First-principles data

A sheet of GaSe (-0.8% biaxial strain in its plane) was studied in MACE-MPA-0 (machine-learned potential) (remark: without LO-TO splitting), where its ω_max(Γ) equals 284 cm⁻¹.